Calculated properties

Calculations on a free-standing (011) film of 4 cation layers cut from polar orthorhombic (Pca21) Hf0.5Zr0.5O2 (polar axis c, Hf and Zr in alternate planes, with 3 H2O taken up on each face and 1 × (H⁺ taken off on the positive face and H⁺ added on the negative face) per 37 Å² cell) with r2SCAN+rVV10 (remark: not checked against measurements) yield a mean bond length in cation layer 1 (counted from the polarization's positive face) of 2.129 Å, a mean bond length in cation layer 2 (counted from the polarization's positive face) of 2.140 Å, a mean bond length in cation layer 3 (counted from the polarization's positive face) of 2.137 Å and a mean bond length in cation layer 4 (counted from the polarization's positive face) of 2.126 Å.

With r2SCAN+rVV10, we obtain for a free-standing (101) film of 3 cation layers cut from polar orthorhombic (Pca21) ZrO2 (polar axis c, bare, faces named by its polarization as cut) (remark: not checked against measurements; the film left that phase as it relaxed, and what it became depends on the search) a mean bond length in cation layer 1 (counted from the polarization's positive face) of 2.066 Å, a mean bond length in cation layer 2 (counted from the polarization's positive face) of 2.100 Å and a mean bond length in cation layer 3 (counted from the polarization's positive face) of 2.066 Å.

With r2SCAN+rVV10, we obtain for a t-HfO2 (100) slab in vacuum (P42/nmc, 8 cation layers) (3.6 × 3.6 × 5.2 Å cell setting, surface peroxide formed by adding 3 O per face per 37 Å² cell) (remark: not checked against measurements; it may have no barrier to the lower form; only metastable) a mean bond length in cation layer 1 (counted from the face with the higher vacuum level) of 2.106 Å, a mean bond length in cation layer 2 (counted from the face with the higher vacuum level) of 2.159 Å, a mean bond length in cation layer 3 (counted from the face with the higher vacuum level) of 2.151 Å, a mean bond length in cation layer 4 (counted from the face with the higher vacuum level) of 2.152 Å, a mean bond length in cation layer 5 (counted from the face with the higher vacuum level) of 2.149 Å and a mean bond length in cation layer 6 (counted from the face with the higher vacuum level) of 2.173 Å.

With r2SCAN+rVV10, we obtain for a free-standing (001) film of 6 cation layers cut from brookite (Pbca) TiO2 (indexed on a 9.2 × 5.4 × 5.1 Å cell, in-plane lattice relaxed, with areas as cut, bare) (remark: not checked against measurements) a mean bond length in cation layer 1 (counted from the surface, mean of both faces) of 1.837 Å, a mean bond length in cation layer 2 (counted from the surface, mean of both faces) of 1.916 Å and a mean bond length in cation layer 3 (counted from the surface, mean of both faces) of 1.943 Å.